{"compound": "Yb5Si3 (10-11) surface", "space_group": "P6_3/mcm", "system": "9.5 Å thick film", "method": "DFT (r2SCAN)", "work function [eV]": 2.77}
{"compound": "Sc2RuPd", "space_group": "P4/mmm", "system": "(110) surface, 4.6 Å film", "method": "hybrid DFT (HSE06)", "work function [eV]": 3.80}
{"compound": "ZrTi3C2S2", "space_group": "P3m1", "system": "(11-20) surface, 8.1 Å film", "method": "MS-B86bl", "work function [eV]": 3.26}
{"compound": "SrAu2Sn2", "space_group": "P21/m", "system": "(010) surface, 9.2 Å film", "method": "DFT (PBEsol)", "remark": "doubtful: the cells may differ in a second way, such as a distortion that only some of them made, so their differences needn't come from the stated change", "work function [eV]": 3.92}
{"compound": "CeOsSi3 (100) surface", "space_group": "I4mm", "system": "10.4 Å thick film", "method": "DFT (r2SCAN)", "work function [eV]": 4.22}
{"compound": "Mg4Au5Al", "space_group": "P4/mmm", "system": "(101) surface, 12.7 Å film", "method": "DFT-LDA", "work function [eV]": 3.69}
{"compound": "Rh2Co5 (11-20) surface", "space_group": "R-3m", "system": "3.8 Å thick film", "method": "DFT (r2SCAN)", "work function [eV]": 4.36}
{"compound": "PtB", "system": "(11-20)-cut slab, roughly 9 Å in thickness, outermost Pt sites occupied by Ag", "method": "hybrid DFT (HSE06)", "work function [eV]": 3.89}
{"compound": "ZrCl", "system": "neutral vacant Cl site (Va_Cl) in a sheet, 36-atom simulation cell", "method": "hybrid DFT (HSE06)", "remark": "doubtful", "work function [eV]": 4.42}
{"compound": "HfTi2Al4 (101) surface", "space_group": "I4/mmm", "system": "4.1 Å thick film", "method": "DFT (PBEsol)", "work function [eV]": 4.40}
{"compound": "Ti4Ga5Sn (110) surface", "space_group": "P4/m", "system": "9.0 Å thick film", "method": "DFT (r2SCAN)", "work function [eV]": 3.68}
{"compound": "GaAl2PAs2 (001) surface", "space_group": "Immm", "system": "22.7 Å thick film", "method": "DFT (PBEsol)", "work function [eV]": 4.72}
{"compound": "IrRh2Pt (110) surface", "space_group": "P4/mmm", "system": "9.6 Å thick film", "method": "DFT-LDA", "work function [eV]": 5.42}
{"compound": "Mg8Bi", "space_group": "I4/mmm", "system": "(100) surface, 14.6 Å film", "method": "DFT-LDA", "work function [eV]": 3.57}
{"compound": "VRhAs", "system": "(100)-cut slab, roughly 12 Å in thickness, outermost As sites occupied by Bi", "method": "optB88-vdW", "remark": "doubtful", "work function [eV]": 3.73}
{"compound": "ScPtAgIn", "system": "(110)-cut slab, with a thickness of about 12 Å", "method": "DFT (r2SCAN)", "work function [eV]": 4.13}